Calculated properties

Q: What does r²SCAN give for Sr on Hf's site next to interstitial H in monoclinic HfO2 (P21/c) (net spin 1 μB at charge 0 and 0 μB at charge -1) (remark: one charge is never the lowest (negative U))?
A: The mass-weighted lattice relaxation ΔQ between the 0 and -1 charge states is 3.49 amu^½ Å and the peak atomic displacement for the 0/-1 charge-state pair is 0.21 Å.